A sheet of NiGaS2BrCl was studied in DFT (LDA) (remark: doubtful: it includes the strain energy of another functional's geometry), where its ΔE_f equals -0.68 eV/atom. Within PBE+D3(BJ), SSnTe (space group P3m1) is found to have a ΔE_f of -0.25 eV/atom. ordered Si2.5Ge0.5N4 (space group I-4) was studied in WC (remark: doubtful: it includes the strain energy of another functional's geometry), where its ΔE_f equals -0.91 eV/atom. Within DFT (LDA), MoS2Se2V (space group P-6m2) (remark: doubtful: it includes the strain energy of another functional's geometry) is found to have a ΔE_f of -0.89 eV/atom. In2GaSe3 (space group Cm) was studied in PBE+D3(BJ), where its ΔE_f equals -0.50 eV/atom. 2H-CuO2Sc was studied in DFT-PBE (remark: doubtful: it includes the strain energy of another functional's geometry), where its ΔE_f equals -2.37 eV/atom. Al4N3P (space group P3m1) was studied in PET-MAD-S 1.6 (machine-learned potential), where its ΔE_f equals -1.18 eV/atom. Within DFT-r2SCAN, iridium selenide (Ir2Se3) (space group Pbcn) is found to have a ΔE_f of -0.34 eV/atom. Within DFT (LDA), hafnium vanadium germanide (HfVGe) (space group I4/mmm) (remark: doubtful: it includes the strain energy of another functional's geometry) is found to have a ΔE_f of -0.64 eV/atom. ordered W0.5Mo0.5SSe (space group Pm) was studied in LAK (remark: doubtful: it includes the strain energy of another functional's geometry), where its ΔE_f equals -0.73 eV/atom. AgMgZn (space group Cmcm) was studied in DFT-r2SCAN, where its ΔE_f equals 0.02 eV/atom. TaWN2 (space group Pmn21) was studied in DFT-PBE (remark: doubtful: it includes the strain energy of another functional's geometry), where its ΔE_f equals -0.39 eV/atom. Al2GeI2Pb (space group P3m1) was studied in PBE+D3(BJ), where its ΔE_f equals -0.22 eV/atom. ordered Hf1.5Zr0.5CSi (space group Pm) was studied in r2SCAN+D3(BJ) (remark: doubtful: it includes the strain energy of another functional's geometry), where its ΔE_f equals -0.49 eV/atom. Within DFT-PBE, ordered Sc0.5In0.5N (space group C2/m) (remark: doubtful: it includes the strain energy of another functional's geometry) is found to have a ΔE_f of -0.78 eV/atom. L10 GaTi (space group P4/mmm) was studied in SCAN (remark: doubtful: it includes the strain energy of another functional's geometry), where its ΔE_f equals -0.57 eV/atom. Within PET-OMAD-S (machine-learned potential), LaBi2GaBr3 (space group P4/mmm) is found to have a ΔE_f of -0.66 eV/atom. lithium germanide (Li9Ge4) (space group P6_3/mmc) was studied in PET-OMat-S (machine-learned potential), where its ΔE_f equals -0.35 eV/atom. platinum cobalt oxide (PtCoO2) (space group R-3m) was studied in DFT-PBEsol, where its ΔE_f equals -0.93 eV/atom. Within DFT-r2SCAN, zirconium tungsten carbide (ZrWC2) (space group P-6m2) is found to have a ΔE_f of -0.49 eV/atom. YTiGe (space group P4/nmm) was studied in DFT (LDA) (remark: doubtful: it includes the strain energy of another functional's geometry), where its ΔE_f equals -0.76 eV/atom. Within MACE-MPA-0 (machine-learned potential), sodium bismuth tin oxide (NaBiSn2O6) (space group R3) is found to have a ΔE_f of -1.69 eV/atom. CLaRe2Si (space group Cmcm) was studied in PW91 (remark: doubtful: it includes the strain energy of another functional's geometry), where its ΔE_f equals -0.43 eV/atom. Within PET-MAD-S 1.6+D3(BJ) (machine-learned potential), Mg2Cd2SSeTe2 (space group Pmm2) is found to have a ΔE_f of -0.97 eV/atom.